Crystal & System & Functional & Remark & Result \\
\hline
Si(111) covered by 1 ML H (one per top Si atom) & etch step (*Si)SiH2Cl + H(g) → *Si• + SiH3Cl(g) (H• breaking the last Si-Si back bond), 1.15 nm² cell & rev-vdW-DF2//r2SCAN+rVV10 & r2SCAN+rVV10 missed its lab check on barriers; no saddle was found; semilocal DFT tends to lower or remove radicals' barriers & overall energy barrier, desorption included (largest energy rise from any state to any later state) 0.27 eV \\
OH-terminated α-quartz SiO2(0001) (geminal silanols, 9.7 OH/nm²) & etch step (*O)SiF3 + HCl(g) + H2O(g) → *OH + H2O(g) + SiClF3(g) (HCl breaking the last Si-O back bond, with H2O as the proton's relay; once the site has reacted with 1 HF), 1.44 nm² cell & rev-vdW-DF2//r2SCAN+rVV10 & r2SCAN+rVV10 missed its lab check on barriers; a better way to the gas may need less; a proton is already shared or passed in the adsorbed state & overall activation energy (maximum energy rise from any state to any later state, desorption included) 1.55 eV \\